First-principles data

Crystal	Space group	Case	Functional	Result
tetragonal AlV2Nb	I4/mmm	-	DFT-HSE06	bulk modulus B 166 GPa
trigonal SnSi2	P3m1	+3.6% (0001) biaxial strain, out-of-plane dimension fixed	DFT-HSE06	calculated minimum direct band gap 0.384 eV